Simulation summary

[LDA] tetragonal CsMgAs [P4/nmm, tetragonal]: calculated band gap = 0.99 eV